Calculated properties

Formula  Symmetry  System  Functional  Electron affinity (EA) [eV]
Ba₂S₆Th  P4₂/nmc, No. 137  (100) surface plane, 5.5 Å film  r²SCAN+SOC  2.53